PBEsol on r2SCAN geometries predicts that osmium impurity atoms dissolved in Ta2N (space group P-31m) (element-rich limits at μi = μi(pure element) or where a vacancy formation energy reaches zero, other compounds neglected) (remark: the same calculation in r2SCAN missed its lab check) has an equilibrium activation energy for diffusion by the Ta vacancy mechanism, relative to its most stable site (Ta-rich limit) of 5.71 eV and a Q (V_Ta mechanism, equilibrium, N-rich, from the most stable site) of 4.12 eV.